DFT results

According to r²SCAN, an O atom (bonded to 2 Hf at 2.09 to 2.31 Å, 1 Ti at 2.19 Å and 1 La at 2.34 Å; bonded to the added La; 2.1 Å into the amorphous HfO2 from the electrode's outer plane) at La on Hf's site (2.9 Å into the amorphous HfO2 from the electrode's outer plane) in a stack of amorphous HfO2 and amorphous SiO2 between TiN(001) electrodes with 1.7 more O per nm² (remark: one small model of the interface; includes a wider rearrangement of the stack) has a Bader charge of O (ground state) of -1.38 e and a gain of electrons on the atom with a core hole (in the bands within about 1 eV of the Fermi level) of -0.01.

According to ωB97M-V//ωB97X-D3(BJ), the gas-phase ion-pair formation e⁻ + BH(OiPr) → B(OiPr)⁺ + H⁻ + e⁻ (remark: not checked against measurements) has a thermochemical threshold energy at 0 K of 10.10 eV.

At the LAK on r2SCAN geometries level, an O atom (bonded to 2 In and 2 Zn; 3.17 Å from the defect) at an O vacancy (charge +2; the missing O was bonded to 1 In and 3 Zn; nearest metals Zn at 2.0 Å, Zn at 2.0 Å, Zn at 2.3 Å, In at 2.7 Å and In at 3.3 Å) in amorphous In-Zn oxide (In:Zn = 2:1) (remark: such values missed their lab check; a learned potential made the glass) shows a quadrupole coupling C_Q of ¹⁷O of 2.91 MHz.

At the vdW-DF2 level, H2S adsorbed on bare θ-TaN(0001), ending in Ta (coverage 1.12 per nm², intact) (remark: the same calculation in r2SCAN+rVV10 missed its lab check; the surface is metastable, as it has a lower form; at best metastable, as a reacted form is lower in r2SCAN+rVV10) shows an adsorption energy (negative if bound) of -0.95 eV.

According to r2SCAN+rVV10, a free-standing Hf0.5Zr0.5O2 slab (parent phase: polar orthorhombic Pca21, orientation: (011), cation layers: 8) (bulk polarization along c, layer-by-layer Hf/Zr ordering, no adsorbates, face labels follow the as-cut polarization) (remark: not checked against measurements; the film left that phase as it relaxed, and what it became depends on the search) has a spacing between cation layers 7 and 8 (counted from the polarization's positive face) of 1.130 Å.

According to binary-encounter-Bethe (BEB) theory on Hartree-Fock orbitals with an ωB97M-V threshold, gaseous GaClBr2 (name: dibromochlorogallium) (remark: not checked against measurements) has a peak total electron-impact ionization cross section of 12.9 Å² and an electron energy at the peak of the ionization cross section of 68 eV.

According to LDA, Ni-doped tetragonal (P42/nmc) HfO2 with Ni on 6.25% of cation sites and compensating vacancies on 3.12% of O sites (unstressed, disorder represented by a single Hf30Ni2O62 quasirandom cell) (remark: the same calculation in r2SCAN+rVV10 missed its lab check; the tetragonal cell is distorted, and is tetragonal only on average) has an energy relative to the polar Pca21 phase of 1.7 meV per formula unit.

According to r2SCAN+rVV10, the reaction Hf(NMe2)4 → C8H23HfN4* + H* (by C-H scission; Hf(NMe2)4 = tetrakis(dimethylamido)hafnium) at a full inhibitor layer of trichloro(propyl)silane (bound by Si(nPr)Cl3 → SiC3H7Cl2* + Cl*; 2.0 per nm²), less one molecule per cell, on clean (111) facet of Cu (surface cell area 1.48 nm²) (remark: the inhibitors move aside, over an unknown barrier) has a reacting C-H distance at the transition state of 1.71 Å, a reacting H-Cu distance at the transition state of 1.72 Å and a reacting C-Cu distance at the transition state of 2.72 Å.

According to ωB97M-V/C-PCM//B3LYP-D4, the oxidation of the Si–Si bond in the silicon cluster model SiH(OH)2-SiH3 by HO2⁻ in aqueous solution (3 additional explicit water molecules, 1 M etchant, stepwise oxidation) (remark: this method missed its lab check) has a Gibbs energy barrier at 25 °C (largest rise from the reactants or any minimum reached first) of 26.0 kJ/mol and a log10 of the Eyring rate per bond in s⁻¹ (25 °C, 1 mol/L of etchant) of 8.2.

At the ωB97M-V//r2SCAN+rVV10 level, the reaction Mg(C5H5)2(g) + H* → MgC5H5* + C5H6(g) (exchange with a surface group; the molecule's C atom bonds to the surface group's H atom, and the rest of the molecule stays on the surface) at a surface Ga atom on H-terminated GaN(0001) (θ_H = 0.75 ML, cell area 1.05 nm²) (remark: not checked against measurements; other bonds change too) shows an adsorption energy before reaction (negative if bound) of -1.16 eV, a reaction energy (from the separated reactants to the separated products) of 0.98 eV, a reaction energy (from the separated reactants to the adsorbed products, before desorption) of 0.09 eV and a desorption energy of the gaseous product of 0.89 eV.

According to r2SCAN+rVV10//rev-vdW-DF2, the reaction Mo(N(CH3)2)(NH3)* → Mo(HN(CH3)2)(NH2)* on Mo/N-terminated β-Mo2N(001) (remark: the same calculation in rev-vdW-DF2 missed its lab check) has an activation barrier from the adsorbed reactant of 1.51 eV.

According to rev-vdW-DF2, atomic P on the Ni/Si-terminated NiSi(111) surface (axes b < a < c, 1.3 P atoms/nm², most stable site) (remark: this method missed its lab check on pure metals) has an adsorption energy (P taken from gaseous PH3 minus 3/2 H2, negative if exothermic) of -1.30 eV.